First-principles data

compound & functional & result \\
\hline
NV⁻ center in diamond with 3.55% ¹³C under (−1.5, +1.5, 0)% strain & r2SCAN hyperfine tensors in a cluster-correlation expansion & inhomogeneous spin coherence time 0.339 µs; Hahn-echo coherence time T$_{2}$ 0.282 ms \\
NV⁻ in 3C-SiC with side Sn and back Sn at (+1.2, +0.6, 0)% strain, 5.82% ¹³C and 1% ²⁹Si & r2SCAN hyperfine tensors in a cluster-correlation expansion (single nuclei) & inhomogeneous spin coherence time 0.456 µs \\
neutral VV center with a back Sn atom in 3C-SiC with 3.25% ¹³C and 0.5% ²⁹Si & r2SCAN hyperfine tensors in a cluster-correlation expansion (single nuclei) & inhomogeneous spin coherence time 0.914 µs \\